compound	symmetry	system	method	remark	result
Σ21 (4-21)[11-2] symmetric tilt grain boundary in CsCl-type NiAl	-	-	r2SCAN	not checked against measurements	E$_{GB}$ 1.264 J/m2; interface excess volume per area 0.38 Å
zinc-blende GaP	F-43m	O on P's site, charge -1, no free-carrier scattering, 1e20 defects/cm³	PBEsol (partly with r²SCAN force constants) + T-matrix and Boltzmann transport	the same calculation in r2SCAN missed its lab check on dopants that give free carriers; from a small supercell, whose images affect the defect strongly	mean phonon-defect scattering rate τ⁻¹ at 0.5 THz from the mass perturbation V$_M$ alone 0.00050 ns⁻¹; mean phonon-defect scattering rate τ⁻¹ at 1 THz from the mass perturbation V$_M$ alone 0.0086 ns⁻¹; mean phonon-defect scattering rate τ⁻¹ at 1.5 THz from the mass perturbation V$_M$ alone 0.051 ns⁻¹; mean phonon-defect scattering rate τ⁻¹ at 2 THz from the mass perturbation V$_M$ alone 0.22 ns⁻¹; mean phonon-defect scattering rate τ⁻¹ at 3 THz from the mass perturbation V$_M$ alone 2.1 ns⁻¹
Pt(MeCp)(CH3) adsorbed on Pt(111)	-	-	RPBE//rev-vdW-DF2	the same calculation in rev-vdW-DF2 missed its lab check	formation energy, ΔE$_{form}$, using solid Pt, CH$_4$ gas and H$_2$ gas as references 8.17 eV
the gas-phase dissociative ionization e⁻ + RuEt(CO)2 → RuEt(CO)⁺ (rearranged) + CO + 2 e⁻	-	-	PBE0-D3(BJ)//ωB97X-D3(BJ)	not checked against measurements; a ground state's spin is unsure	thermochemical threshold at 0 K 9.05 eV